At the LAK on r²SCAN geometries level, ZnO (space group P63mc) with 2.08% Mo occupancy of the Zn sites (8.8×10²⁰ Mo atoms per cm³) (periodically repeated neutral dopants, lattice constants fixed at the undoped r2SCAN values, no SOC) (remark: not checked against measurements) shows a calculated mean energy of the majority-spin Mo d level in the gap (above the valence band edge) of 0.77 eV, a calculated bottom of the majority-spin Mo d level in the gap (above the valence band edge) of 0.77 eV, a calculated top of the majority-spin Mo d level in the gap (above the valence band edge) of 0.770 eV, a filling of the majority-spin Mo d level in the gap of 100 % and a share on Mo of the majority-spin Mo d level in the gap of 67 %.
According to r²SCAN+rVV10, one Zn atom on substrate-free graphene with a V6 hole (one C6 ring removed) and one H attached to each of its 6 rim atoms (remark: this method missed its lab check) has a binding energy (at its deepest site, against the free atom, positive if bound) of 0.20 eV, an energy relative to the free atom (at the transition state for passing through) of 1.75 eV, an energy relative to bulk Zn (at its deepest site) of 1.49 eV, an energy relative to bulk Zn (at the transition state for passing through) of 3.43 eV, an energy relative to an adatom on the pristine sheet (at its deepest site) of -0.05 eV and an energy relative to an adatom on the pristine sheet (at the transition state for passing through) of 1.89 eV.
At the r²SCAN on r²SCAN+rVV10 geometries level, a surface Ru atom (bonded to 9 Ru, and to O and C of the adsorbate; 1.2 Å below the adsorbate-free surface's top heavy atom; one of 2 alike) beside reacted Cr(CO)6 (split into C5CrO5 (on Ru) and CO (on Ru)) on Ru(0001)-(2×2) with 0.25 ML of O in hcp sites (adsorption density 0.99 nm⁻²) (remark: other products may be lower) shows a Bader charge of Ru (ground state) of 0.19 e and a Bader charge of Ru (with the core hole, counting its charge) of -0.12 e.
At the r²SCAN+rVV10 level, a Ga DB (As_2O back-bonded) near Al2O3/GaAs(001) with Ga termination (0.8 Å into the GaAs from interface 1, the upper cation-terminated (001) face of GaAs against Al2O3, total charge 0, reaction: Ga-H + HF → Ga-F + H2) (remark: one path at one site in one model; the start is hardly a minimum; the products have a lower arrangement; not checked against measurements) shows a reaction energy (final less initial state) of -1.38 eV.
At the DD-r²SCAN level, Co on Si's site in 4H-SiC (P63mc) (on the hexagonal site of Si, net spin 4 μB at charge -1 and 3 μB at charge -2) (remark: the spin is unsure; such values missed their lab check) shows a relaxation energy (charge -1, from the geometry of charge -2) of 0.26 eV, a Huang Rhys factor (charge -1, from the geometry of charge -2) of 3.0, an effective phonon energy (charge -1, along the -1/-2 configuration coordinate) of 77 meV, a relaxation energy (charge -2, from the geometry of charge -1) of 0.26 eV, a Huang Rhys factor (charge -2, from the geometry of charge -1) of 3.0 and an effective phonon energy (charge -2, along the -1/-2 configuration coordinate) of 78 meV.
According to ωB97M-V//ωB97X-D3(BJ), dissociative ionization of gas-phase SbHBr by electron impact to give SbBr⁺ + H + 2e⁻ (remark: not checked against measurements) has a thermochemical threshold energy at 0 K of 10.73 eV.
At the r²SCAN level, a F-for-O substitution paired with a Si-for-Hf substitution in hafnium zirconium oxide (HfZrO4) (Pc) (ordered alloy, ground-state structure in each charge state) (remark: not checked against measurements) shows a lowest principal value of the elastic dipole (positive if it expands the crystal) (charge -1, Fermi level at the valence band top) of 1.3 eV, a middle principal value of the elastic dipole (positive if it expands the crystal) (charge -1, Fermi level at the valence band top) of 12.5 eV and a highest principal value of the elastic dipole (positive if it expands the crystal) (charge -1, Fermi level at the valence band top) of 15.3 eV.
According to LDA, Sb-doped wurtzite AlN with Sb on 8.33% of cation sites (0 GPa, Al44Sb4N48 quasirandom supercell, single configuration) (remark: the same calculation in r2SCAN+rVV10 missed its lab check) has an optical permittivity perpendicular to c of 5.38 and an optical permittivity along c of 5.59.
At the r²SCAN level, a F-for-O substitution paired with a N-for-O substitution in cubic Y2O3 (Ia-3) (lowest-energy configuration for each charge state) (remark: the supercell may bias an open shell's anisotropy; not checked against measurements) shows a slope of the formation energy with tensile biaxial strain in the (001) plane (charge +1, Fermi level at the valence band top, minimum over orientations) of -55 meV/%, a slope of the formation energy with tensile biaxial strain in the (001) plane (charge +1, Fermi level at the valence band top, maximum over orientations) of -14 meV/%, a slope of the formation energy with tensile strain under uniaxial stress along [110] (charge +1, Fermi level at the valence band top, minimum over orientations) of -37 meV/% and a slope of the formation energy with tensile strain under uniaxial stress along [110] (charge +1, Fermi level at the valence band top, maximum over orientations) of 2 meV/%.
At the r²SCAN ΔSCF on r²SCAN+rVV10 geometries level, an S atom (in CH3O3S; bonded to 3 O and C) of the adsorbed product of the step OH* + MeSO3H → O3SMe* + H2O on monoclinic ZrO2(-111) hydroxylated to 4.5 bridged OH groups/nm² (adsorption density 0.75 nm⁻²) (remark: its lab check passed, but had no case like this; the product may have lower forms) shows a core-level S 2p3/2 binding energy (from the vacuum level of the adsorbate-free surface, calibrated to one measured line) of 173.57 eV.
According to rev-vdW-DF2 on r²SCAN+rVV10 geometries, one H2 molecule on free-standing monolayer h-BN with a single N vacancy (the relaxed defect's two sides differ, and one is called the upper, in its physisorption well on the upper side) (remark: the molecule can also react with the sheet) has a net spin moment of 1 μB.
At the r²SCAN+rVV10 level, the ligand transfer F* + Zn(CH3)2 → CH3* + ZnF(CH3), which hands CH3 to a top Zn atom (originally bonded to 4 F and 1 O) on fluorinated wurtzite ZnO(10-10) with 11.9 F/nm² (1.34 nm² slab cell) (remark: not checked against measurements; the surface is metastable, as it has a lower form) shows an adsorption energy before reaction (negative if bound) of -0.61 eV and a reaction energy (from the separated reactants to the separated products, in the surface's lowest form found) of 0.28 eV.